Simulation summary

Task: estimate the Meep, on r2SCAN result for HfMoAl (space group Amm2).
Answer: WGP ER (λ = 365 nm) 29.8 dB and WGP transmittance at 365 nm 67 %

Task: estimate the r2SCAN result for indium aluminum fluoride (InAl2F9) (space group P-3c1).
Answer: formation energy per atom -3.50 eV atom⁻¹

Task: estimate the r2SCAN+U, with PBEsol+U's ε∞ result for BiFeMnO6Sr (space group R3).
Answer: static relative permittivity 47.1

Task: estimate the PBEsol result for AsSeTh (space group P4/nmm).
Answer: density 9.13 g/cm³, energy above the lowest-energy combination of other phases -17 meV/atom and DOS(EF) 0.43 per eV per atom

Q: What does optB86b-vdW give for alpha-tin monosulfide?
A: The density is 5.13 g/cm³ and the energy above the lowest-energy combination of other phases is -121 meV/atom.
In the lab, it shows a density of 5.08 g/cm³ (288 to 298 K).

Task: estimate the r2SCAN result for TbCuAl (space group P-62m).
Answer: density 7.26 g/cm³, energy above the lowest-energy combination of other phases -46 meV/atom and DOS(EF) 0.62 per eV per atom

Q: What does r2SCAN give for the (15-1) surface of Ni-Pd compound Ni2Pd3 (space group C2/c)?
A: The WF is 4.80 eV.

Q: What does HSE06 give for cadmium beryllium sulfide (Cd4BeS5) (space group I-4)?
A: The static relative permittivity is 8.8.

Task: estimate the r2SCAN+rVV10 result for Cd4ZnS5 (space group Cmc21).
Answer: volume 23.8 Å³ per atom

Q: What does r2SCAN give for kyanite-type Al2GeO5?
A: The phonon thermal conductivity κph in the direction where it is highest, from the Boltzmann equation with r2SCAN at 300 K is 24.04 W/m-K.

Q: What does r2SCAN give for the (001) surface of indium tin oxide (In2SnO5) (space group I41/amd) (remark: perhaps lowered by a distortion)?
A: The γ_surf is 1.02 J m⁻².

Task: estimate the r2SCAN result for barium gallium nitride (Ba3GaN3) (space group P63/m).
Answer: magnetization M 0.00 μ_B/atom

Task: estimate the the Boltzmann equation for a metal (r2SCAN, scaled by Ziman's formula, with PBEsol's spin-orbit correction) result for the Sc-Hf-Mo compound ScHfMo4 (space group F-43m) (spin-orbit: if heavy).
Answer: phonon contribution to the resistivity at 77 K from Ziman's formula with the r2SCAN functional and any spin-orbit coupling (SOC) correction 2.70 micro-ohm cm

Task: estimate the r2SCAN+U result for Li5Ti2V3O10 (space group P-1) (remark: the magnetic order is undecided).
Answer: magnetization M 0.10 μ_B/atom

Q: What does Eliashberg theory (on r2SCAN's linear response, with PBEsol's spin-orbit correction) give for ZrNbHgC (space group P-3m1)?
A: The r2SCAN electronic specific heat coefficient γ, including any spin-orbit correction is 4.00 mJ/(mol K²), the anisotropic Eliashberg Tc (r2SCAN, with any spin-orbit correction) is 0.0 K, the λ is 0.29, the r2SCAN superconducting transition temperature from isotropic Eliashberg theory including any spin-orbit correction is 0.0 K, the λep⟨(ħω)²⟩ in r²SCAN, including any correction for spin–orbit coupling is 231 meV² and the Allen–Dynes logarithmic average frequency is 16.1 meV.

Task: estimate the r2SCAN result for Cs2V5O13 (space group I4mm).
Answer: density 3.39 g/cm³, energy above the lowest-energy combination of other phases -6 meV/atom and cohesive energy 5.66 eV atom⁻¹
Experiment gives it a density of 3.39 g/cm³ (tetragonal).

Task: estimate the r2SCAN result for the (131) surface of Sc-Cu-Ga compound Sc2Cu5Ga3 (space group Cmc21).
Answer: γ_surf 1.56 J m⁻²

Q: What does r2SCAN give for the Nd-Zn compound Nd6Zn5 (space group Immm)?
A: The volume is 26.4 Å³ per atom.

Task: estimate the r2SCAN result for zinc indium oxide (Zn2In2O5) (space group Cm).
Answer: density 6.31 g/cm³, energy above the lowest-energy combination of other phases 93 meV/atom and cohesive energy 4.10 eV atom⁻¹

Task: estimate the r2SCAN result for the (10-11) surface of neodymium nitride (Nd3N2) (space group P-3m1).
Answer: γ_surf 0.97 J m⁻²

Task: estimate the r2SCAN+rVV10 result for CdCu2GeSe3Te (space group Cm).
Answer: κ_lat along the a axis at 300 K from the phonon Boltzmann equation in r2SCAN 3.87 W/m-K, r2SCAN lattice thermal conductivity κL in the b direction at 300 K from the phonon Boltzmann equation 4.03 W/m-K, lattice thermal conductivity along [001] at 300 K obtained by solving the BTE with r2SCAN force constants 3.55 W/m-K, mean free path above which phonons carry half of the heat at 300 K (Boltzmann transport, r²SCAN) 122.3 nm, average LTC at 300 K excluding isotope scattering, from r2SCAN Boltzmann transport calculations 3.77 W/m-K and four-phonon contribution to the total scattering rate of heat-carrying phonons at 300 K (BTE, r2SCAN) 15.2 %

Task: estimate the r2SCAN result for the Sc-Nb-Pd compound Sc3NbPd12 (space group Im-3m).
Answer: bulk modulus B 174 GPa

Task: estimate the r2SCAN+rVV10 result for AgCl2 (space group P-1).
Answer: magnetization M 0.00 μ_B/atom

Q: What does r2SCAN give for the (001) surface of Sc-V-Al compound ScV2Al4 (space group I4/mmm)?
A: The WF is 3.68 eV.

Q: What does HSE06 give for Ga2GeS (space group I-42d)?
A: The calculated min. direct gap is 1.47 eV, the density is 4.54 g/cm³ and the energy above the lowest-energy combination of other phases is 20 meV/atom.

Q: What does r2SCAN give for stannite Cu2GeHgTe4?
A: The volume is 28.7 Å³ per atom.

Q: What does r2SCAN give for MgTi4Co5 (space group R-3m)?
A: The volume is 13.3 Å³ per atom.

Q: What does the Boltzmann equation for a metal (on r2SCAN's electron-phonon coupling, with PBEsol's spin-orbit correction) give for 1T-titanium ditelluride (space group P-3m1) (remark: relaxed again to a volume 9% larger than its try's)?
A: The electron MFP at 300 K (r²SCAN, incl. SOC correction if any) is 3.9 nm and the phonon contribution to the electrical resistivity at 300 K at the r2SCAN level, with any spin-orbit coupling (SOC) correction included is 96.77 micro-ohm cm.

Task: estimate the r2SCAN result for silver cadmium aluminum telluride (AgCdAlTe3) (space group I-42d).
Answer: high-frequency dielectric constant 7.57, min ω_opt(Γ) 27 cm^-1 and highest phonon frequency 324 cm^-1

Task: estimate the the Boltzmann equation for a metal (on r2SCAN's electron-phonon coupling, with PBEsol's spin-orbit correction) result for Hf6NiSn2 (space group P-62m).
Answer: electron MFP at 300 K (r²SCAN, incl. SOC correction if any) 3.4 nm, phonon contribution to the electrical resistivity at 300 K at the r2SCAN level, with any spin-orbit coupling (SOC) correction included 44.32 micro-ohm cm, ρ(300 K) for 8 nm × 8 nm wire (r2SCAN, SOC-corrected where applicable) 21.6 micro-ohm cm, electron transport relaxation time τtr at 300 K (Drude model, r2SCAN, incl. any SOC correction) 6.7 fs, ρ_max/ρ_min over crystal directions 7.13 and electron-phonon resistivity at 300 K along the direction of highest conductivity 18.92 micro-ohm cm

Q: What does Boltzmann equation in r2SCAN, with Ti's mass set to 178.5 give for TiSiO4 (titanium orthosilicate) (space group I41/amd) (temperature: 300, mass of: Ti, mass: 178.5)?
A: The average lattice thermal conductivity at 300 K (BTE, r2SCAN) with the atomic mass of one element changed is 7.30 W/m-K, the phonon thermal conductivity κph in the highest-κ direction at 300 K, from the Boltzmann equation with r2SCAN and a modified mass for one element is 7.42 W/m-K, the κ_lat along the lowest-conductivity axis (T = 300 K, BTE, r²SCAN, mass of one atomic species changed) is 7.07 W/m-K, the κL,max/κL,min at 300 K (r²SCAN, BTE, mass of one element modified) is 1.05, the isotopically pure average lattice thermal conductivity at 300 K (r2SCAN, BTE, one element's mass changed) is 7.38 W/m-K and the average frequency-normalised phonon broadening at 300 K from Boltzmann transport in r2SCAN with a modified mass for one element is 2.17 %.

Task: estimate the rev-vdW-DF2 result for CsNO2 (cesium nitrite) (space group P3121).
Answer: density 3.75 g/cm³ and energy above the lowest-energy combination of other phases -15 meV/atom
Experimentally, CsNO2 (cubic, Pm-3m) has a density of 3.5 g/cm³.